{"formula": "SrGa2Zn2", "sg": "#44", "xc": "PET-MAD-S 1.6 (machine-learned potential)", "lowest optical phonon at the zone centre (negative if imaginary) [cm⁻¹]": 63.24}
{"formula": "Ba2CaWO6 (barium calcium tungstate)", "sg": "#87", "case": "+2.4% isotropic strain within the (110) plane", "xc": "DFT-PBEsol", "lowest optical phonon at the zone centre (negative if imaginary) [cm⁻¹]": 37.21, "mean electronic relative permittivity": 4.546, "long-wavelength refractive index (mean over directions)": 2.132}